Simulation summary

formula, symmetry, system, functional, energy of substitution [eV]
C15 TiCo2, Fd-3m, "La substituting for Ti, 1 in 8", DFT (r2SCAN), 1.88